Task: estimate the RPA+ on HSE06's orbitals result for interstitial H diffusion in β-trisilicon tetranitride (charge state +1) (remark: this method missed its lab check).
Answer: E_m along [0 0 1] 1.26 eV

Q: What does r2SCAN+U give for the (201) face of Li2FeBr4 (lithium iron bromide) (Cmmm, orthorhombic) (outermost layer Br, subsurface Li2FeBr2)?
A: The specific surface energy is 0.16 J m-2.

Task: estimate the HSE06 on a learned potential's paths result for O migration by the vacancy mechanism in LaCO (C2/m) (charge: -2, path: the easiest).
Answer: E_m 0.53 eV

Task: estimate the r2SCAN with HSE06 band edges result for Na vacancy in NaS2 (I-42d) (site 8d at 0.27 0.25 0.12, in the growth that favours it most) (remark: further charges may be stable).
Answer: formation energy at the VBM for charge state 0 0.78 eV and formation energy at the VBM for charge state -1 1.86 eV

Q: What does HSE06 give for a complex of a Na dopant on a Cd site and an Ag dopant on a Cd site in zinc-blende cadmium(II) telluride?
A: The spin magnetic moment in the 0 charge state is 0 μ_B and the spin magnetic moment in the -2 charge state is 0 μ_B.

Q: What does r²SCAN give for the (10-14) face of Cu4Ti7S16 (copper titanium sulfide) (R3m, rhombohedral) (outermost layer Cu, subsurface Ti4S8)?
A: The WF is 5.25 eV.

Task: estimate the HSE06 result for a C dopant on a N site in Ba4 Mg1 N6 Si2 (Fddd, orthorhombic) (at (0.12, 0.51, 0.12), Wyckoff 16f).
Answer: ε(0/+1) − E_v 0.22 eV, E_c − ε(0/+1) 2.34 eV, ε(-1/0) − E_v 1.09 eV and E_c − ε(-1/0) 1.46 eV

Q: What does r2SCAN with HSE06 band edges give for a Co dopant on a Hf site in K2HfH6 (potassium hafnium hydride) (P-62m, hexagonal) (in equilibrium with the competing phases the host would decompose into) (remark: further charges may be stable)?
A: The formation energy with the Fermi level at midgap is 3.62 eV.